## LaPdZn2 (R3m)
hybrid DFT (HSE06) results
calculated electronic band gap: 0.00 eV

## Ag2Pd2AuSn (P1)
rev-vdW-DF2 results
average DOS within approximately ±0.4 eV of the Fermi level: 0.341 states/eV per atom

## AgInSn (P63mc)
HISS results
calculated electronic band gap: 0.00 eV

## TiAuAl (P-6m2)
DFT (r2SCAN) results
average DOS within approximately ±0.2 eV of the Fermi level: 0.700 states/eV per atom
mean Fermi velocity ⟨vF⟩: 3.409 10⁵ m/s
relative total energy (F-43m phase taken as zero): 13.61 meV per atom